DFT results

Compound	System	Method	Remark	Mean ICOHP of the intact back bonds to Al before the modification (surface Al bonded to 3 S of the added atoms) [eV]	Mean ICOHP of the intact back bonds to Al after the modification (surface Al bonded to 3 S of the added atoms) [eV]
Al(110) slab, initially bare, with S surface coverage of 8.9 atoms per square nanometre	simulation cell with a 0.90 nm² cross-section parallel to the surface	r2SCAN+rVV10	a rebuilt layer, which a real surface needn't reach; from a provisional projection	-2.18	-1.54